Simulation summary

Hf2MoGe2 (P4/mbm) (element: Ge) was studied in PBEsol, harmonic, where its DFT-PBEsol per-axis ⟨u²⟩^(1/2) of Ge at T = 298 K equals 0.060 angstrom.